First-principles data

Sn<sub>4</sub>Ti<sub>3</sub>Zr<sub>2</sub> [P2<sub>1</sub>/c] by r2SCAN -> states at Fermi level with spin-orbit coupling 0.70 per eV per atom
Sn<sub>4</sub>IrCo [P4/mmm] by r2SCAN -> states at Fermi level with spin-orbit coupling 0.40 per eV per atom
Sn<sub>2</sub>La<sub>3</sub>Ca [Ibam] by r2SCAN -> states at Fermi level with spin-orbit coupling 0.38 per eV per atom
GaPd<sub>6</sub>Te [P4/mmm] by r2SCAN -> states at Fermi level with spin-orbit coupling 0.48 per eV per atom
Sn<sub>2</sub>In<sub>2</sub>Sr [I4/mmm] by r2SCAN -> states at Fermi level with spin-orbit coupling 0.37 per eV per atom
Y2MgAu4Si3 [P-4m2] by r2SCAN -> states at Fermi level with spin-orbit coupling 0.29 per eV per atom
Sn<sub>5</sub>PdCa<sub>3</sub> [P-62m] by r2SCAN -> states at Fermi level with spin-orbit coupling 0.37 per eV per atom
Hf3Cu2In3 [P-62m] by r2SCAN -> states at Fermi level with spin-orbit coupling 0.58 per eV per atom
TaFe2B2 [I4/mmm] by r2SCAN -> states at Fermi level with spin-orbit coupling 0.43 per eV per atom, cohesive energy with spin-orbit coupling 6.26 eV/atom
GaInAu [F-43m] by r2SCAN -> states at Fermi level with spin-orbit coupling 0.30 per eV per atom
Au<sub>3</sub>Pt<sub>2</sub>Ba<sub>8</sub> [C2/m] by r2SCAN -> states at Fermi level with spin-orbit coupling 0.69 per eV per atom
Sn<sub>2</sub>Hf [P6<sub>2</sub>22] by r2SCAN -> states at Fermi level with spin-orbit coupling 0.39 per eV per atom
Zn<sub>5</sub>PtZr [P4/mmm] by r2SCAN -> states at Fermi level with spin-orbit coupling 0.30 per eV per atom, cohesive energy with spin-orbit coupling 3.00 eV/atom
Mg<sub>2</sub>LaSb<sub>2</sub> [P-3m1] by r²SCAN+rVV10 -> states at Fermi level with spin-orbit coupling 0.41 per eV per atom
IrMgLa [P-62m] by r2SCAN -> states at Fermi level with spin-orbit coupling 0.55 per eV per atom, cohesive energy with spin-orbit coupling 4.60 eV/atom
SnGaCu [F-43m] by r2SCAN -> states at Fermi level with spin-orbit coupling 0.33 per eV per atom
Pt<sub>4</sub>Ni<sub>5</sub>Co<sub>2</sub> [C2/m] by r2SCAN -> states at Fermi level with spin-orbit coupling 0.92 per eV per atom, cohesive energy with spin-orbit coupling 4.80 eV/atom
Ti2CrIr5 [Pbam] by r2SCAN -> states at Fermi level with spin-orbit coupling 0.63 per eV per atom, cohesive energy with spin-orbit coupling 6.29 eV/atom
Co<sub>4</sub>TaYB<sub>4</sub> [P4/mmm] by r2SCAN -> states at Fermi level with spin-orbit coupling 0.50 per eV per atom, cohesive energy with spin-orbit coupling 5.96 eV/atom
RuNb<sub>4</sub>Ta<sub>3</sub> [P4/mmm] by r2SCAN -> states at Fermi level with spin-orbit coupling 0.93 per eV per atom, cohesive energy with spin-orbit coupling 6.88 eV/atom
LaRh2GaSb [P4/nmm] by r2SCAN -> states at Fermi level with spin-orbit coupling 0.86 per eV per atom
Pt<sub>2</sub>RuZr [P4/mmm] by r2SCAN -> states at Fermi level with spin-orbit coupling 0.60 per eV per atom, cohesive energy with spin-orbit coupling 6.32 eV/atom
Ga<sub>3</sub>Au<sub>2</sub>Sc<sub>3</sub> [P-62m] by r2SCAN -> states at Fermi level with spin-orbit coupling 0.50 per eV per atom
Ti12Zn3Sn [Pmmm] by r2SCAN -> states at Fermi level with spin-orbit coupling 0.61 per eV per atom